Calculated properties

- AgPd2Ti2 [P4/mbm, No. 127], (100)-oriented surface, 14.8 Å slab: optB88-vdW DOS within ~0.2 eV of EF 1.187 states/eV per atom
- In3Ga3STe5, neutral Ga vacancy (next to 1 In and 3 Te) in a sheet, 60-atom cell: hybrid DFT (HSE06) (remark: doubtful) EA 5.0 eV